## monoclinic Nb$_2$Se in C2/m, No. 12, (100) slab, film 13.9 angstroms in thickness
vdW-DF-cx results
remark: doubtful: it includes the strain energy of another functional's geometry
γ$_{surf}$: 1.20 J/m^2

## orthorhombic ordered Ba$_{0.75}$Sr$_{0.25}$O$_2$ in Immm, No. 71
DFT (r2SCAN) results
mean atomic volume: 16.0 Å^3/atom

## tetragonal Cu$_2$AgI$_4$ in P$\bar{4}$2m, No. 111, neutral iodine self-interstitial, 28-atom host supercell
hybrid DFT (HSE06) results
near-Fermi-level density of states (DOS, window half-width ≈ 0.4 eV): 0.597 states/eV per atom

## triclinic ordered Cd$_{0.5}$Mg$_{0.25}$Zn$_{0.25}$O in P1, No. 1
mBJ results
conduction-band effective mass: 0.35 m_0

## monoclinic Ga$_7$PAs$_6$ in Cm, No. 8, neutral gallium vacancy (site 2 of 7), 28-atom host supercell
DFT (r2SCAN) results
average outward relaxation of the first-neighbor shell around the defect: -0.128 Å
greatest distance moved by any host atom: 0.222 Å

## orthorhombic Hg$_2$BeS$_3$ in Cmc2$_1$, No. 36
DFT (PBEsol) results
conduction-band effective mass: 0.13 m_0

## Mg4LaY in F-43m, Ca substituting for Y, 1 in 8
rVV10 results
near-Fermi-level density of states (DOS, window half-width ≈ 0.4 eV): 1.023 states/eV per atom

## monoclinic NiCo$_4$ in C2/m, No. 12, (100) slab, film 3.5 angstroms in thickness
vdW-DF2 results
remark: doubtful: it includes the strain energy of another functional's geometry
γ$_{surf}$: 2.00 J/m^2

## monoclinic CdClI in P2$_1$/m, No. 11, ultrathin sheet, 2-layer
MVS results
calculated lowest direct band-gap energy E$_{dir}$: 3.978 eV

## rhombohedral SnLa$_6$O$_{12}$ in R$\bar{3}$, No. 148
HSEsol results
near-Fermi-level density of states (DOS, window half-width ≈ 0.4 eV): 0.792 states/eV per atom

## orthorhombic ordered PbS$_{0.2}$Se$_{0.4}$Te$_{0.4}$ in Immm, No. 71
GW (G0W0@r2SCAN) results
calculated bandgap energy: 0.63 eV

## trigonal ordered Cs$_{0.5}$Na$_{0.5}$CdSb in P$\bar{3}$m1, No. 164, (11$\bar{2}$0) slab, film 12.1 angstroms in thickness
DFT-LDA results
electron affinity χ: 3.42 eV

## tetragonal Y$_2$SiSe in I4$_1$/amd, No. 141, (001) slab, film 8.6 angstroms in thickness
HISS results
near-Fermi-level density of states (DOS, window half-width ≈ 0.2 eV): 0.043 states/eV per atom

## orthorhombic chromium selenide bromide (CrSeBr) in Pmmn, No. 59, ultrathin sheet, 2-layer
TASK results
largest on-site spin moment: 3.485 μ_B

## monoclinic ordered Sn$_{0.25}$Ge$_{0.75}$S$_{0.25}$Te$_{0.75}$ in Pm, No. 6
AM05 results
remark: doubtful: the gap is so narrow that the bands may be inverted
conduction-band effective mass: 0.23 m_0

## rhombohedral Pd$_3$S$_2$ in R32, No. 155, (10$\bar{1}$1) slab, film 17.5 angstroms in thickness
r2SCAN+SOC results
near-Fermi-level density of states (DOS, window half-width ≈ 0.2 eV): 0.400 states/eV per atom

## hexagonal Al$_3$Ga$_2$PtSc$_3$ in P$\bar{6}$2m, No. 189
MS1 results
near-Fermi-level density of states (DOS, window half-width ≈ 0.4 eV): 0.266 states/eV per atom

## stannite CdCu$_2$SiTe$_4$
HSEsol results
calculated widest band gap in the vicinity of the Fermi level: 1.220 eV
calculated HOMO-LUMO gap: 1.220 eV

## In6Ga2PtO8 in Fm-3m, Tl substituting for In, 1 in 12
hybrid DFT (HSE06) results
remark: doubtful: it includes the strain energy of another functional's geometry
substitutional energy: 1.44 eV

## Hf3B2Bi in P63/mmc, neutral Hf vacancy (6-fold site), 36-atom cell, from the pure elements
r2SCAN+SOC results
remark: doubtful: it includes the strain energy of another functional's geometry
ΔE$_f$: 8.38 eV

## tetragonal RuVTi in I4mm, No. 107, substitutional niobium impurity at the titanium site, sublattice concentration 1/9
r2SCAN+SOC results
substitutional energy: 0.54 eV

## cubic GaCoRuZr in F$\bar{4}$3m, No. 216, (110) slab, film 10.8 angstroms in thickness
DFT (r2SCAN) results
γ$_{surf}$: 2.19 J/m^2

## monoclinic ordered Ta$_{0.25}$Nb$_{0.75}$As$_{0.125}$P$_{0.875}$ in Pm, No. 6, neutral tantalum-on-niobium antisite defect (site 2 of 6), 32-atom supercell, elemental reference states
DFT (PBEsol) results
ΔE$_f$: 0.17 eV

## D019 Ti3Sn in P63/mmc, Pb substituting for Sn, 16.7% Pb
r2SCAN+rVV10 results
near-Fermi-level density of states (DOS, window half-width ≈ 0.4 eV): 1.109 states/eV per atom